Calculated properties

CoPtNi2Si5 (space group P3m1), As substituting for Si (site 5 of 5), 1 in 20 | OFR2 | density of states within about 0.4 eV of the Fermi level 0.388 states/eV per atom
Sr2Ag3GaAl4 (space group P-4m2, #115), neutral interstitial Ga (Ga_i), simulation box of 30 atoms | hybrid DFT (HSE06) | density of states within about 0.4 eV of the Fermi level 0.342 states/eV per atom
LuCu2O4 (space group I41/a, #88), neutral Lu-site vacancy (V_Lu), simulation box of 28 atoms | r2SCAN+rVV10 | density of states within about 0.4 eV of the Fermi level 0.285 states/eV per atom | spin polarisation near the Fermi level 18.84 % | net spin moment of the cell 0.598 μB | largest spin moment on one atom 0.118 μB
BaLa2Zn3 (space group P4/mmm, #123), neutral Zn-site vacancy (V_Zn) (14-fold site), simulation box of 24 atoms | r2SCAN+SOC | density of states within about 0.4 eV of the Fermi level 0.933 states/eV per atom
strontium (space group Im-3m, #229), neutral H interstitial (H_i), simulation box of 32 atoms | DFT (r2SCAN) | density of states within about 0.4 eV of the Fermi level 1.394 states/eV per atom
Pd6Ga8Al (space group R-3, #148), neutral Ga-site vacancy (V_Ga) (6-fold site), simulation box of 30 atoms | DFT (r2SCAN) | density of states within about 0.4 eV of the Fermi level 0.256 states/eV per atom
Y3NiPtAg3 (space group P-62c, #190) | DFT-PBEsol | density of states within about 0.4 eV of the Fermi level 0.613 states/eV per atom | energy of mixing from Y3Pt2Ag3 and Y3Ni2Ag3 in the P-62m structure 4.894 meV/atom
MgLa4Zn (space group P4/mmm, #123), neutral Zn-site vacancy (V_Zn), simulation box of 24 atoms | DFT (r2SCAN) | density of states within about 0.4 eV of the Fermi level 1.210 states/eV per atom
Hf4ZrC4 (space group I4/m, #87), P incorporated on the C sublattice (P_C), 1/16 substitution | DFT-PBEsol | density of states within about 0.4 eV of the Fermi level 0.298 states/eV per atom
VSnS3Te (space group P3m1, #156), neutral vanadium-site vacancy (v_V), simulation box of 24 atoms | rVV10 | density of states within about 0.4 eV of the Fermi level 0.375 states/eV per atom | spin polarisation near the Fermi level 53.00 % | net spin moment of the cell 1.869 μB | largest spin moment on one atom 0.747 μB
δ-AuSn (space group P63/mmc) | revTPSS | density of states within about 0.4 eV of the Fermi level 0.345 states/eV per atom
W2Rh3Co3 (space group P-6m2, #187), neutral W-site vacancy (V_W) (site 2 of 2), simulation box of 24 atoms | DFT (r2SCAN) | density of states within about 0.4 eV of the Fermi level 0.670 states/eV per atom | spin polarisation near the Fermi level -30.38 % | net spin moment of the cell 12.3 μB | largest spin moment on one atom 1.686 μB
PtNiS4 (space group P-1, #2) | DFT (LDA) | density of states within about 0.4 eV of the Fermi level 0.350 states/eV per atom
HfV3O8 (space group Pmmm, #47), Bi incorporated on the vanadium sublattice (Bi_V) (site 1 of 3), 1/9 substitution | hybrid DFT (HSE06) | density of states within about 0.4 eV of the Fermi level 0.057 states/eV per atom | spin polarisation near the Fermi level 63.63 % | net spin moment of the cell 7.003 μB | largest spin moment on one atom 0.953 μB
CoPd2Ni5 (space group R3m, #160), Li incorporated on the Ni sublattice (Li_Ni) (site 3 of 5), x_Li = 5% | DFT-PBEsol | density of states within about 0.4 eV of the Fermi level 1.353 states/eV per atom | spin polarisation near the Fermi level -64.57 % | net spin moment of the cell 21.69 μB | largest spin moment on one atom 1.829 μB
HfSnS2 (space group R-3m, #166), neutral S-site vacancy (V_S), simulation box of 36 atoms | SG4 | density of states within about 0.4 eV of the Fermi level 0.468 states/eV per atom